Simulation summary

monoclinic CoIrGe2Si2 (C2/m) by DFT-r2SCAN → density of states within about 0.4 eV of the Fermi level 0.345 states/eV per atom
cubic NiRhZrMg (F-43m) by AM05 → density of states within about 0.4 eV of the Fermi level 0.667 states/eV per atom
rhombohedral In3RhCa2 (R-3m), In_Rh (q = 0) center, cell size N_atoms = 24 by optB88-vdW → density of states within about 0.4 eV of the Fermi level 0.504 states/eV per atom
rock-salt niobium monocarbide (Fm-3m), Bi_Nb center, 1/16 substitution by optB88-vdW → density of states within about 0.4 eV of the Fermi level 0.341 states/eV per atom
rhombohedral WNb3HfC5 (R3m) by optB88-vdW → density of states within about 0.4 eV of the Fermi level 0.338 states/eV per atom
tetragonal Lu2MgGe2 (P4/mbm), Si_Ge center, 1/12 substitution by r2SCAN+SOC → density of states within about 0.4 eV of the Fermi level 0.253 states/eV per atom
Ta2MoSi2C5 (P3m1), neutral Ta-on-Mo antisite, 40-atom cell by AM05 → density of states within about 0.4 eV of the Fermi level 0.413 states/eV per atom
rhombohedral Nb4Ta3C7 (R-3m), Ti_Ta center (site 2 of 2), 11.1% Ti doping by DFT-PBEsol → density of states within about 0.4 eV of the Fermi level 0.336 states/eV per atom
tetragonal Ta2Ba3O7 (I4/mmm), Y_Ta center, 1/4 substitution by SOGGA → density of states within about 0.4 eV of the Fermi level 0.248 states/eV per atom
tetragonal Al3Ga4MgBa2 (P-4m2), Mg_Ba (q = 0) center, cell size N_atoms = 30 by SOGGA → density of states within about 0.4 eV of the Fermi level 0.343 states/eV per atom
hexagonal SnNi3 (P6_3/mmc), In_Sn center, 1/6 substitution by DFT-PBEsol (remark: doubtful: the average over energy may be far from the value at the Fermi level itself, and can even change the other way) → density of states within about 0.4 eV of the Fermi level 0.884 states/eV per atom
L12 Rh3Ta, Pb_Rh center, 1/24 substitution by DFT-PBEsol → density of states within about 0.4 eV of the Fermi level 0.564 states/eV per atom